Calculated properties

Ga substituting for As near the interface of HfO2 on GaAs(110), d = 3.1 Å from interface 1 on the GaAs side, upper GaAs (110) face contacting HfO2, 4×Ga coordination by hybrid DFT (HSE06) (remark: one site in one model; a metastable level; this method missed its lab check; includes rebonding) → vertical charge transition level above the GaAs VBM (charge 0 → -1) 1.86 eV, Franck-Condon relaxation energy in charge state -1 after the vertical transition from 0 1.01 eV, vertical charge transition level above the GaAs VBM (charge -1 → 0) 0.10 eV, Franck-Condon relaxation energy in charge state 0 after the vertical transition from -1 0.75 eV, configuration coordinate displacement ΔQ for the 0/-1 transition 18.4 amu^½ Å
gallium vacancy near the interface of an Al2O3 layer on the Ga-terminated GaAs(001) surface, interface 1 (Al2O3 on the upper cation-terminated (001) face of GaAs), 0.8 Å into GaAs, bonded to 2 As + 2 O by hybrid DFT (HSE06) (remark: one site in one model; this method missed its lab check; includes rebonding) → vertical charge transition level above the GaAs VBM (charge -2 → -1) 0.21 eV, Franck-Condon relaxation energy in charge state -1 after the vertical transition from -2 1.01 eV, configuration coordinate displacement ΔQ for the -1/-2 transition 16.2 amu^½ Å